Simulation summary

an isolated pair of neutral F and Rb atoms, lowest electronic state found, the interaction energy over the bare nuclei's repulsion / scalar-relativistic r²SCAN (remark: not checked against measurements) / screening function at r = 1.6 Å: -7.68e-05 / screening function at r = 1.8 Å: -0.00126
lone Mg adatom on a suspended h-BN sheet, one layer thick, with a tetravacancy of one N and its three neighbours, its 6 edge atoms replaced by O, where the atom settles on the sheet / r²SCAN+rVV10 (remark: this method missed its lab check) / absolute out-of-plane displacement from the sheet mid-plane: 2.48 Å
the gas-phase reaction TeMe(NHtBu) → TeMe + NHtBu / ωB97M(2)//PBE0-D3(BJ) (remark: not checked against measurements; spin-orbit coupling is treated only roughly) / bond-breaking enthalpy at 298 K: 208.6 kJ mol⁻¹
amorphous mixed oxide of indium, gallium and zinc in the atomic proportions 5:1:3, O atom (neighbours Ga at 1.83 Å (which has 5 O), In at 2.10 Å (5 O), In at 2.16 Å (4 O); 3.34 Å from the defect) at an O vacancy (charge 0; the missing O was bonded to 3 In and 1 Zn; nearest metals In at 1.7 Å, In at 1.8 Å, In at 2.7 Å, Zn at 2.7 Å and In at 3.6 Å), 1 eV broadening applied, energy calibrant: measured ZnO peak / r²SCAN with a full core hole (remark: such values missed their lab check; a learned potential made the glass) / photon energy at which the O K-edge absorption cross section first reaches 0.25 Mb: 531.64 eV / absorption-weighted mean photon energy ⟨E⟩ at the O K edge from 528 to 548 eV: 538.47 eV / oxygen K-edge absorption peak energy (1st of 3 peaks): 536.0 eV / absorption peak position E$_{peak}$ at the O K edge (peak 2 of 3): 538.4 eV / oxygen K-edge NEXAFS peak position (3rd peak out of 3): 544.9 eV
gaseous CoBr(CO)3, name: bromotricarbonylcobalt / ωB97X-D3(BJ) (remark: a ground state's spin is unsure) / zero point energy (ZPE): 0.649 eV / smallest harmonic wavenumber: 39 1/cm / highest harmonic vibrational frequency: 2243 1/cm
(Y, F) co-doped rutile TiO$_{2}$ with 2 Y replacing Ti and 2 F replacing O in 8 formula units, lowest-energy arrangement identified, unstressed, P1, a ≤ b in the ideal rutile setting, single-domain constant-strain response at 0 K / r²SCAN+rVV10 with PBEsol's Born charges and ε∞ (remark: this method missed its lab check; the rutile cell is partly reconstructed; undoped rutile TiO2 comes out much too soft) / directionally averaged static relative permittivity ε$_{r}$: 37.9 / a-axis static dielectric constant: 24.7 / static dielectric constant along b: 25.4 / c-axis static dielectric constant: 63.6
a-InGaZnO$_{4}$, O atom (bonded to 2 In and 2 Zn; 3.08 Å from the defect) at interstitial H (charge -1; as a hydroxyl; nearest metals Ga at 2.2 Å, Zn at 2.3 Å, Ga at 2.7 Å, Ga at 2.7 Å and In at 3.0 Å) / r2SCAN meta-GGA (remark: not checked against measurements; a learned potential made the glass; metals trap two of the electrons, and in HSE06 such forms are almost never as stable as charge +1; without the cell's charged background, about 0.2 eV higher per unit of positive charge; with the core hole its sign may differ) / initial-state ΔBE(O 1s) vs. the O mean in the defect-free film: 0.50 eV / initial-state oxygen 1s core-electron binding energy minus that of the same atom without the defect: 0.05 eV
isolated Ir adatom at an Sn-alloyed B-type step edge on Ir(111) (Sn in alternate edge sites) / transition-state theory on PBEsol with r²SCAN+rVV10's prefactor (remark: the same calculation in r2SCAN+rVV10 missed its lab check on barriers; the adatom is metastable, as it's lower once it enters or rearranges the surface; the added element's arrangement is assumed) / Γ$_{edge}$ per path for hops along the step foot at 25 °C: 0.0012 s⁻¹ / Γ$_{edge}$ per path for hops along the step foot at 100 °C: 1.4 s⁻¹ / Γ$_{edge}$ per path for hops along the step foot at 250 °C: 4400 s⁻¹ / Γ$_{edge}$ per path for hops along the step foot at 400 °C: 380000 s⁻¹